* gaseous Co(MeCp), name: (methylcyclopentadienyl)cobalt: G0W0@ωB97X-D3(BJ)//ωB97X-D3(BJ) (remark: not checked against measurements) BE of occupied level 1 (levels counted from the highest, degeneracies grouped) 6.6 eV, BE of occupied level 2 (levels counted from the highest, degeneracies grouped) 7.1 eV, BE of occupied level 3 (levels counted from the highest, degeneracies grouped) 7.6 eV, BE of occupied level 4 (levels counted from the highest, degeneracies grouped) 8.1 eV, BE of occupied level 5 (levels counted from the highest, degeneracies grouped) 8.2 eV, BE of occupied level 6 (levels counted from the highest, degeneracies grouped) 8.5 eV
* aqueous oxidation of the Ge-Ge bond of Ge(OGeH3)3-GeH3 (a cluster model of germanium under its native oxide) by H2O2, multistep oxidation in 1 M etchant with 3 extra explicit solvent waters: ωB97M-V/C-PCM//B3LYP-D4 (remark: this method missed its lab check; in ωB97M-V/SMD it lies below a neighboring minimum, so is no barrier from that side) Gibbs activation energy ΔG‡ of TS1 measured from the separate reactants (2 H transfers with formation of the Ge-O bond, 25 °C) 78.8 kJ/mol
* amorphous In-Ga-Zn-O (In:Ga:Zn = 2:1:1), Ga atom (bonded to 4 O; 3.22 Å from the defect) at an O vacancy with one H 2.1 Å away (charge -1; as H on metal; the missing O was bonded to 2 In and 1 Ga; the metals nearest to the vacant site are Ga at 1.5 Å, In at 1.7 Å, In at 2.3 Å, Ga at 3.8 Å and In at 3.9 Å): DFT (r2SCAN) (remark: not checked against measurements; a learned potential made the glass; metals trap two of the electrons, and in HSE06 such forms are almost never as stable as charge +1; without the cell's charged background, about 0.2 eV higher per unit of positive charge; with the core hole its sign may differ) Ga 1s binding energy shift in the initial-state approximation, relative to the Ga mean in the pristine film -0.23 eV, initial-state Ga 1s core-level shift (CLS) from the same atom's binding energy in the pristine structure -0.12 eV
* gaseous [Al(NMe2)3]2, name: tris(dimethylamido)aluminium dimer: binary-encounter-Bethe (BEB) theory on G0W0 levels//ωB97X-D3(BJ) (remark: not checked against measurements) energy of the electron-impact ionisation cross-section maximum 72 eV
* prereactive complex in the gas-phase abstraction reaction of SnCl$_4$ with SiCl$_3$ forming SnCl$_3$ and SiCl$_4$, S = 1/2: r²SCAN-D4//ωB97X-D3(BJ) (remark: not checked against measurements) 298 K enthalpy referenced to the isolated reactants -12.5 kJ/mol
* Ge(110) with every top Ge atom bearing a single F, etch step F(g) → F (on the site's own Ge), with the surface's Ge-Ge parted (the first reaction of F• near the Ge-Ge back bond of (*Ge)(*GeF)GeF2; once the site has reacted with 1 F2), lateral cell area of 1.36 nm²: rev-vdW-DF2//r²SCAN+rVV10 (remark: not checked against measurements) product energy with respect to the separated reactants -3.40 eV
* amorphous In-Ga-Zn-O (In:Ga:Zn = 5:1:6), Ga atom (bonded to 4 O; 2.71 Å from the defect) at interstitial H (charge +1; as a hydroxyl; nearest metals Zn at 2.4 Å, Zn at 2.4 Å, In at 2.6 Å, Ga at 2.7 Å and In at 2.9 Å): HSE06 on r²SCAN geometries (remark: such values missed their lab check; a learned potential made the glass) ⁷¹Ga quadrupole coupling constant (C_Q) 9.2 MHz
* OH-terminated amorphous SiO$_2$ (4.1 OH nm⁻²), reaction O-H* + O-In(OH)2* → (O)2In(OH)* + H2O (condensation; following O-H* + InMe3 → O-InMe2* + CH4 and then O-InMe2* + H2O → O-InMe(OH)* + CH4 and then O-InMe(OH)* + H2O → O-In(OH)2* + CH4; the grafted In is bonded to one O and one OH of the surface), periodic cell with a 1.45 nm² cross section: HSE06-D3(BJ)//r²SCAN+rVV10 (remark: one patch of a glass that a learned potential made) calculated thin-slab band gap with surface states for the starting surface 6.13 eV, highest occupied level of the slab relative to the vacuum level before the reaction -8.59 eV, E$_{LUMO}$ − E$_{vac}$ of the slab before reaction -2.45 eV, calculated thin-slab E$_g$ at the TS including surface states 6.20 eV, calculated E$_{gap}$ (thin slab, incl. surface states, after reaction, any gas product removed) 5.77 eV, energy of the slab's highest occupied state with respect to vacuum after reaction and desorption of any gaseous byproduct -8.78 eV